Calculated properties

At the scalar-relativistic LDA level, an isolated system of one neutral arsenic atom and one neutral rhodium atom (head-on approach along the lowest potential curve found, at the stated c.m. energy) (remark: not checked against measurements) shows a turning-point distance for a collision energy of 1 eV of 1.643 angstrom, a turning-point distance for a collision energy of 3 eV of 1.596 angstrom, a turning-point distance for a collision energy of 10 eV of 1.485 angstrom, a turning-point distance for a collision energy of 30 eV of 1.322 angstrom, a turning-point distance for a collision energy of 100 eV of 1.097 angstrom and a turning-point distance for a collision energy of 300 eV of 0.869 angstrom.